Calculated properties

We ran r2SCAN on Hf2Ga3 (Cmcm, #63) (remark: doubtful: two programs disagree under PBEsol) and found that its Im(ñ) at 589 nm is 2.549.

We ran HSE06 on W3MoO12 (I4mm, #107) (uniaxial strain ε = +2.4% along [100]) (remark: doubtful) and found that its Im(ñ) at 589 nm is 0.017.

We ran HSEsol on Sr2HgGe (Fm-3m) (remark: doubtful) and found that its Im(ñ) at 589 nm is 3.531 and its Im(ñ) at 193 nm is 1.831.

When RbBrI6 (C2/m, #12) (constrained to the CsBrI6 lattice) is calculated with PBEsol (remark: doubtful), the Im(ñ) at 589 nm is 2.075.

When Y2Zn17 (R-3m) (+2.4% biaxial strain in the (0001) plane) is calculated with revTPSS (remark: doubtful), the Im(ñ) at 589 nm is 5.057.

When CrRuFeGa (F-43m) is calculated with PBEsol (remark: doubtful: two programs disagree under PBEsol), the Im(ñ) at 589 nm is 4.773.

We ran N12-SX on KBaHgSb (P-43m) (remark: doubtful) and found that its Im(ñ) at 589 nm is 2.577.

We ran evGW0@r2SCAN on Ag4C4N4Te3S (Pm) (+4.5% biaxial strain in the (001) plane, other dimensions held) (remark: doubtful) and found that its Im(ñ) at 589 nm is 0.000.